[TPSS] galena (PbS) [Fm-3m], (001) surface, 11.8 Å film: ionization potential = 4.37 eV [measured: PbS (Fm-3m): ionisation energy 5 eV (photoemission threshold)]
[r2SCAN+D3(BJ)-ATM] CdI2-type TiTe2: density of states within about 0.2 eV of the Fermi level = 0.392 states/eV per atom, mean Fermi velocity = 4.040 10⁵ m/s
[WC] Ru2CoPtAl4 intermetallic [P4/mmm, No. 123], (1 1 0) surface plane, film thickness 10.5 Å: density of states within about 0.2 eV of the Fermi level = 0.609 states/eV per atom
[PBE0] LuSc3Ga2Al2O12 [R3, No. 146] (remark: doubtful: it includes the strain energy of another functional's geometry): energy of mixing from Lu2GaAlO6 and Sc2GaAlO6 in the R3 structure = 4.838 meV/atom
[r²SCAN] WRuN [P4/nmm]: volume = 11.5 Å³ per atom
[PBE] PtNiSn2 intermetallic [Pnnm, No. 58], (0 1 0) surface plane, film thickness 14.2 Å: density of states within about 0.2 eV of the Fermi level = 0.517 states/eV per atom
[LDA] chalcopyrite AgGaS2 [I-42d], (110) surface, 7.9 Å film: mean distance to the nearest neighbour = 2.289 Å, distance between the film's outermost nuclei = 6.950 Å, shortest distance between two atoms = 2.182 Å
[PBEsol] willemite-II Si3N4, Al-on-Si substitution, substitution level 1/24: net spin moment of the cell = 1 μB, largest spin moment on one atom = 0.050 μB